Calculated properties

1. dried a-SiO2 with strained, exposed Si atoms and 1.4 free OH groups per nm², surface O atom (bonded to 3 Si; 3.6 Å below the adsorbate-free surface's top heavy atom) beside intact adsorbed BF3, surface concentration Γ = 0.69 nm⁻²: HSE06 ΔSCF on r²SCAN+rVV10 geometries (remark: its lab check passed, but had no case like this; one small patch, and a learned potential made the glass; the surface is metastable, as it has a lower form; at best metastable, as a reacted form is lower) O 1s XPS binding energy referred to the vacuum level of the surface before adsorption and calibrated to a single measured peak 539.38 eV, O 1s relative binding energy (substrate line set to zero) 1.22 eV